| crystal | symmetry | system | functional | remark | calculated gap between filled and empty levels [eV] |
|---|---|---|---|---|---|
| chalcopyrite copper gallium diselenide | - | substitutional C on the Ga site, 1/8 substitution | r²SCAN | - | 0.000 |
| Y₄CSn₂ | I4/mmm, #139 | neutral missing Y atom (10-fold site), 35-site supercell | r²SCAN | - | 0.000 |
| Ga₅AlPSb₅ | P1, #1 | neutral Al-on-Sb antisite (site 3 of 5), 24-site supercell | r²SCAN | - | 0.000 |
| In2GaPAs2 | P1 | neutral Ga vacancy, 36-atom cell | GGA-PBEsol | - | 0.000 |
| Al₇P₂AsSb₄ | R3m, #160 | substitutional Sn on the Al site (site 3 of 7), 1/28 substitution | r²SCAN | - | 0.000 |
| Bi₃TeS₂ | P3̄m1, #164 | neutral missing Bi atom (next to 6 S), 48-site supercell | HSE06+D3(BJ) | - | 0.000 |
| PdSnS | Pca2₁, #29 | - | r2SCAN+rVV10+SOC | - | 0.187 |
| In₆AsSb₅ | C2, #5 | substitutional Se on the As site, 1/4 substitution | r2SCAN+rVV10 | - | 0.000 |
| BeHg5Te6 | Cm | Ag substituting for Hg (site 1 of 3), 1 in 15 | GGA-PBEsol | - | 0.000 |
| Hg₂Ge₂P₃As | C2, #5 | substitutional N on the P site (site 2 of 2), 1/12 substitution | r²SCAN | - | 0.099 |
| Mg₂Cd₃ZnTe₆ | Cm, #8 | substitutional Li on the Mg site (site 1 of 2), x_Li = 25% | PBEsol+D3 | - | 0.000 |
| CsRbHgSn | Amm2, #38 | - | DFT-LDA | - | 0.190 |
| cadmium oxide | R3m, #160 | substitutional In on the Cd site (site 2 of 3), 1/21 substitution | r2SCAN+D3(BJ) | - | 0.000 |
| BaCa₃Se₄ | P6₃/mmc, #194 | neutral missing Se atom (next to 3 Ba and 3 Ca), 48-site supercell | HSE | - | 0.568 |
| InGa₅As₃Sb₃ | Pmm2, #25 | - | GAM | - | 0.000 |
| cadmium ferrite | I4₁/amd, #141 | neutral missing O atom, 28-site supercell | BLYP | - | 0.000 |
| InSb | P3m1 | N substituting for Sb, 1 in 18 | HSE | - | 0.000 |
| In₂Ga₄P₃Sb₃ | P3m1, #156 | neutral Sb-on-In antisite (next to 3 P and 1 Sb), 48-site supercell | GGA-PBEsol | - | 0.000 |
| Al₂B₆N₅P₃ | P3m1, #156 | substitutional Ge on the P site (site 1 of 3), x_Ge = 8.33% | SG4 | - | 0.000 |
| PtPdTe₂Se₂ | P2₁/c, #14 | substitutional P on the Se site, 1/8 substitution | rVV10 | - | 0.000 |
| GaAl₅N₄P₂ | Cm, #8 | neutral Al-on-P antisite (site 2 of 2), 24-site supercell | HSE | - | 0.000 |
| CdHgSe₂ | I4̄2d, #122 | substitutional Bi on the Se site, 1/16 substitution | HSE | - | 0.000 |
| SrMnCr₂O₈ | P3̄, #147 | - | GGA-PBEsol | not the ground state | 0.463 |
| CdHg₆Te₇ | Cm, #8 | substitutional As on the Te site (site 6 of 7), 1/21 substitution | optB88-vdW | - | 0.000 |